Computed values

Compound  Symmetry  Functional  ΔH_f [eV per atom]
CaLaAlHfO₆  P2₁  r²SCAN  -3.62
EuTiCr3As5  P3m1  r²SCAN  -0.73
Nb2Rh2B3  C2/m  r²SCAN  -0.64
Heusler Rh₂MnGe  -  r²SCAN  -0.59